DFT results

We ran optB88-vdW//rev-vdW-DF2 on (CH3)3CNH adsorbed on the Mo(321) surface (remark: the same calculation in rev-vdW-DF2 missed its lab check) and found that its formation energy relative to CH4(g), NH3(g) and H2(g) is 0.53 eV.
When Ru(CH2C(CH)CH2) adsorbed on Ru/Si-terminated CsCl-type RuSi(110) is calculated with optB88-vdW//rev-vdW-DF2 (remark: the same calculation in rev-vdW-DF2 missed its lab check), the E_form (ref. Ru(s), CH4(g), H2(g)) is 4.96 eV.
We ran RPBE//rev-vdW-DF2 on cyclo[CH2CHCHCHCHCHCHCH] on Al-terminated θ-CuAl2(001) (remark: the same calculation in rev-vdW-DF2 missed its lab check) and found that its formation energy referenced to gas-phase CH4 and H2 is 10.29 eV.
We ran HISS on amorphous InGaZnO4 with one added water molecule (intact or forming two hydroxyl groups) (at a site beside a void where it rests at charge 0 as two hydroxyls, with O bonded to Ga at 1.87 Å, In at 2.23 Å, and O bonded to Zn at 1.99 Å, In at 2.12 Å, Fermi level at the conduction band minimum, against water vapour) (remark: a learned potential made the glass; not checked against measurements, and a related check on crystals missed; without dispersion; one site in one model) and found that its defect formation energy E^f[X^q] for q = 0 is -0.85 eV.
When CH2C(CH2)NCHC adsorbed on Ni-terminated δ-Ni2Si(100) (axes b < a < c) is calculated with optB88-vdW//rev-vdW-DF2 (remark: the same calculation in rev-vdW-DF2 missed its lab check; the surface itself rearranges), the formation energy relative to CH4(g), NH3(g) and H2(g) is 6.14 eV.
When oxygen interstitial defect in a-In-Zn-O, In/Zn = 1/1 (at a site where it rests at charge 0 as a peroxide ion, with O bonded to Zn at 2.04 Å, In at 2.21 Å, Zn at 2.27 Å, and O bonded to Zn at 2.07 Å, In at 2.17 Å, Zn at 2.28 Å, Fermi level at the conduction band minimum, against ½O2) is calculated with r2SCAN (remark: a learned potential made the glass; not checked against measurements, and a related check on crystals missed; one site in one model), the defect formation energy E^f[X^q] for q = 0 is 0.48 eV.
When the oxygen monovacancy in the near-interface region of nitrogen-incorporated SiO2 on the 4H-SiC polar faces (4.6 Å into the amorphous SiO2 from interface 1, the Si face, (0001), of 4H-SiC against nitrided SiO2, at a site bonded to 2 Si, Fermi level at the VBM of 4H-SiC, against O2 molecules) is calculated with r2SCAN (remark: one site in one model; not checked against measurements), the E^f (q = +2) is 7.09 eV, the E^f (q = +1) is 7.09 eV, the E^f (q = 0) is 6.27 eV and the E^f (q = -1) is 9.83 eV.
We ran optB88-vdW//rev-vdW-DF2 on W(CH2)(CH3) adsorbed on the W(110) surface (remark: the same calculation in rev-vdW-DF2 missed its lab check) and found that its E_form (ref. W(s), CH4(g), H2(g)) is 1.47 eV.
When chain-C6 adsorbed on Si-terminated PtSi(011) (axes b < a < c) (chain-C6: a chain of bare carbon atoms) is calculated with optB88-vdW//rev-vdW-DF2 (remark: the same calculation in rev-vdW-DF2 missed its lab check), the formation energy referenced to gas-phase CH4 and H2 is 11.69 eV.
We ran rev-vdW-DF2 on CFO adsorbed on the Ru(0001) surface (remark: this method missed its lab check; some starts fell apart, so it may be short-lived) and found that its energy of formation from H2O(g), CH4(g), HF(g) and H2(g) is 1.38 eV.
We ran r2SCAN on fluorine incorporated in place of oxygen in an amorphous In-Ga-O network (In-to-Ga ratio of 3 to 1) (at an O site with original bond lengths of 1.93 and 1.93 Å (Ga–O) and 2.13 Å (In–O), EF at the CBM, relative to ½F2 and ½O2) (remark: a learned potential made the glass; not checked against measurements; one site in one model; in a larger cell the conduction band may take its electrons) and found that its defect formation energy E^f[X^q] for q = -1 is 2.57 eV.
We ran optB88-vdW//rev-vdW-DF2 on cyclo[CH(Si)CHCHCHCH] adsorbed on Ni/Si-terminated NiSi(010) (axes b < a < c) (remark: the same calculation in rev-vdW-DF2 missed its lab check) and found that its formation energy relative to SiH4(g), CH4(g) and H2(g) is 4.57 eV.
When interstitial H near the interface of Si3N4 on Si(001) (0.5 Å into the Si from interface 1, bonded to 1 N at charge +1, bonded to 1 Si at charge -1, Fermi level at the VBM of Si, against H2 molecules) is calculated with r2SCAN (remark: one site in one model; the H stays a proton, with its electrons on the stack's own atoms; not checked against measurements), the E^f (q = 0) is 0.78 eV.
When Ti(CH3CH(CH3)O)3(NH) adsorbed on N/Ti-terminated TiN(100) is calculated with r²SCAN+rVV10//rev-vdW-DF2 (remark: the same calculation in rev-vdW-DF2 missed its lab check), the energy of formation from Ti(s), CH4(g), H2O(g), NH3(g) and H2(g) is -0.51 eV.
We ran DD-PBE0 on an O2_i molecule in a-In-Ga-Zn-O at an In:Ga:Zn atomic ratio of 2:1:2 (mean for sites next to voids, Fermi energy at the conduction band edge, with respect to gaseous O2) (remark: a learned potential made the glass; not checked against measurements, and a related check on crystals missed; without dispersion) and found that its defect formation energy E^f[X^q] for q = 0 is 1.19 eV, its defect formation energy E^f[X^q] for q = -1 is 0.22 eV and its defect formation energy E^f[X^q] for q = -2 is -0.39 eV.
We ran HSE06 on O_i in a-In-Ga-Zn-O (In:Ga:Zn = 5:1:3) (at a site where it rests at charge 0 as a peroxide ion, with O bonded to Zn at 2.02 Å, Zn at 2.10 Å, In at 2.23 Å, and O bonded to Zn at 2.00 Å, In at 2.31 Å, Fermi level at the conduction band minimum, against ½O2) (remark: a learned potential made the glass; not checked against measurements, and a related check on crystals missed; a single hole may be bound too weakly; one site in one model) and found that its defect formation energy E^f[X^q] for q = -1 is 0.01 eV.
When oxygen interstitial defect in a-In-Ga-O, In/Ga = 1/1 (where, in charge state 0, a peroxide bond joins an O lying 2.00 Å from Ga and 2.16 Å from In to an O lying 2.22, 2.34 and 2.53 Å from three In atoms, EF at the conduction band bottom, referenced to half the energy of O2) is calculated with r2SCAN (remark: a learned potential made the glass; not checked against measurements, and a related check on crystals missed; a single hole may be bound too weakly; one site in one model), the defect formation energy E^f[X^q] for q = -1 is 0.46 eV.
We ran r²SCAN+rVV10//rev-vdW-DF2 on Ir(CH2CHCH2) adsorbed on the Ir(111) surface (remark: the same calculation in rev-vdW-DF2 missed its lab check) and found that its E_form (ref. Ir(s), CH4(g), H2(g)) is 3.06 eV.
We ran HSE06 on self-trapped holes (a peroxide at charge +2) in amorphous In-Ga-Zn oxide (In:Ga:Zn = 4:1:1) (on atoms within a few Å of an O site at the top of the valence band, originally bonded to Zn at 1.92 Å, Zn at 1.92 Å, In at 2.04 Å, Fermi level at the conduction band minimum, against the perfect film) (remark: a learned potential made the glass; not checked against measurements, and a related check on crystals missed; one site in one model) and found that its defect formation energy E^f[X^q] for q = +2 is 2.53 eV.
When HfNCl2 adsorbed on Hf/N-terminated HfN(100) is calculated with optB88-vdW//rev-vdW-DF2 (remark: the same calculation in rev-vdW-DF2 missed its lab check; the program warned about an electronic state), the formation energy w.r.t. Hf(s) + HCl(g) + NH3(g) + H2(g) is -5.85 eV.
When SiCl on the Si/Ti-terminated C54 TiSi2(131) surface (a < b < c setting) is calculated with RPBE//rev-vdW-DF2 (remark: the same calculation in rev-vdW-DF2 missed its lab check; some starts fell apart, so it may be short-lived), the formation energy relative to SiH4(g), HCl(g) and H2(g) is -1.36 eV.
When C2H5 adsorbed on Si-terminated tetragonal WSi2(112) is calculated with rev-vdW-DF2 (remark: this method missed its lab check), the formation energy referenced to gas-phase CH4 and H2 is 0.16 eV.
When V_O defect in amorphous In-Zn oxide, In/Zn = 5/1 (mean over sites, Fermi level at the conduction band minimum, against ½O2) is calculated with DD-PBE0 (remark: a learned potential made the glass; not checked against measurements; some of its traps are shallow in r2SCAN, and may ionise in a larger cell), the defect formation energy E^f[X^q] for q = 0 is 3.17 eV.
We ran rev-vdW-DF2 on CHNH adsorbed on Si-terminated ZrSi2(021) (axes c < a < b) (remark: this method missed its lab check) and found that its formation energy relative to CH4(g), NH3(g) and H2(g) is 0.95 eV.
We ran rev-vdW-DF2 on AlI2 on the mixed aluminum/nickel-terminated NiAl (110) surface (remark: this method missed its lab check; some starts fell apart, so it may be short-lived) and found that its E_form (ref. Al(s), HI(g), H2(g)) is -3.43 eV.
When SiBr adsorbed on tetragonal MoSi2(110) with mixed Mo/Si termination is calculated with r²SCAN+rVV10//rev-vdW-DF2 (remark: the same calculation in rev-vdW-DF2 missed its lab check; some starts fell apart, so it may be short-lived), the formation energy relative to SiH4(g), HBr(g) and H2(g) is -1.65 eV.
When Cl_i in a-In-Ga-Zn-O (In:Ga:Zn = 10:1:1) (site where it sits as a chloride ion in charge state -1, Cl bonded to two In atoms at 2.49 and 2.54 Å, EF at the CBM, relative to ½Cl2) is calculated with DD-PBE0 (remark: a learned potential made the glass; not checked against measurements; one site in one model), the defect formation energy E^f[X^q] for q = -1 is -1.00 eV.
When extra H atom at an interstitial site near the amorphous HfO2/amorphous InGa3Zn2O8 interface (host a-InGa3Zn2O8, depth from interface 1: 6.3 Å, bonded neighbors: 1 O at q = +1, 1 Ga and 1 Zn at q = -1, Fermi level: VBM of a-InGa3Zn2O8, reservoir: H2 molecules) is calculated with HSE06 (remark: one site in one model; not checked against measurements), the E^f (q = -1) is 3.86 eV.
We ran r2SCAN on near-interface O vacancy in Si4O5N2/Si(001) (depth 4.8 Å in a-Si4O5N2 from interface 2, site with 2 Si bonds, Fermi level at the Si valence-band maximum, referenced to O2 molecules) (remark: one site in one model; not checked against measurements) and found that its E^f (q = 0) is 5.75 eV.
When F_O in amorphous In-Ga-Zn-O (In:Ga:Zn = 2:2:1) (O site with O–In bonds of 2.05, 2.13 and 2.16 Å before defect formation, εF at the CBM, μ = ½E(F2) and ½E(O2)) is calculated with DD-PBE0 (remark: a learned potential made the glass; not checked against measurements; one site in one model), the defect formation energy E^f[X^q] for q = +1 is -0.46 eV and the defect formation energy E^f[X^q] for q = -1 is -0.69 eV.
We ran DD-PBE0 on Cl on O's site in amorphous In-Ga-Zn oxide (In:Ga:Zn = 1:1:2) (at an O site originally bonded to Zn at 1.93 Å, Zn at 2.01 Å, In at 2.08 Å, Zn at 2.11 Å, Fermi level at the conduction band minimum, against ½Cl2 and ½O2) (remark: a learned potential made the glass; not checked against measurements; one site in one model) and found that its defect formation energy E^f[X^q] for q = +1 is 1.72 eV.
When TaNF4* on the N-terminated ε-TaN(10-11) surface is calculated with rev-vdW-DF2 (remark: this method missed its lab check), the formation energy w.r.t. Ta(s) + HF(g) + NH3(g) + H2(g) is -8.48 eV.